First-principles data

compound & case & method & remark & atoms-in-molecules charge on the reacting gallium atom in the transition structure [e] & atoms-in-molecules charge on the reacting chlorine atom in the transition structure [e] \\
\hline
(OH + H)/GaN(10$\bar{1}$0) (1 OH per top Ga site, 1 H per top N site) & etch step *Ga + *OH + HCl(g) + H2O(g) → *Ga-Cl + H2O(g) + H2O(g) (HCl turning OH into H2O, with H2O as the proton's relay), simulation box with 0.99 nm² in-plane area & r²SCAN+rVV10 & charges from the smooth valence density & 1.66 & -0.67 \\